Simulation summary

Co₄PtPd₂Ni₃ (P4mm, no. 99), P = 5 GPa | r2SCAN | average DOS within approximately ±0.2 eV of the Fermi level 0.847 states/eV per atom | spin polarization ratio near the Fermi energy -62.10 % | largest atomic spin magnetic moment 2.093 μ_B
Fe₃Ni (Immm, no. 71), P = 2 GPa | LDA | magnetic moment 2.0 μ_B/atom
V₅Ru₃ (P4/mmm, no. 123) | r2SCAN | average DOS within approximately ±0.2 eV of the Fermi level 1.042 states/eV per atom
SiC₂N₄ (Pn-3m, no. 224), (111) biaxial strain, ε_∥ = +3.6%, ε_⊥ = 0 | evGW@r2SCAN | threshold energy for strong absorption (10 per micrometer) 8.331 eV | R(589 nm) 3.727 % | real part of the complex refractive index at 589 nm 1.478 | optical constant k at λ = 589 nm 0.000 | real part of the complex refractive index at 193 nm 1.675 | optical constant k at λ = 193 nm 0.000
Ba₄Au₂BiP (Pmmm, no. 47) | PET-OMat-S+D3(BJ) (machine-learned potential) | bulk elastic modulus 35 GPa
CsKAu₂Cl₈ (C2, no. 5), +4.5% shear, axes [010] and [001] | HSE06 | average nearest-neighbour interatomic distance 2.487 angstrom | shortest bond length from Cs to its first coordination sphere 3.576 angstrom | distance from Cs to its farthest first-shell neighbor 3.761 angstrom
TaSi₃C₄ (Amm2, no. 38), P = 3 GPa | PBEsol | V/N 11 Å3/atom
Sr2Cu2O5 (Pbam), -2% uniaxial strain along [001] | HSE06 (remark: doubtful) | calculated band gap 0.7 eV